Formula, Case, Theory, Remark, "In 3d chemical shift in binding energy, referenced to the average of all In sites in the defect-free film [eV]"
low-density amorphous InGaZnO4 (5.24 g/cm³), "In atom (neighbours O at 2.06, 2.10, 2.18, 2.50 and 2.52 Å; H at 1.79 Å; nearest metal Zn at 3.16 Å; 1.79 Å from the defect) at interstitial H (charge -1; as H on metal; nearest metals In at 1.8 Å, In at 1.9 Å, Zn at 2.6 Å, Ga at 2.8 Å and In at 3.4 Å)", r²SCAN ΔSCF, "not checked against measurements; a learned potential made the glass; usually not the lowest form at this charge; includes a lasting rearrangement of the glass; without the cell's charged background, about 0.2 eV higher per unit of positive charge", 0.05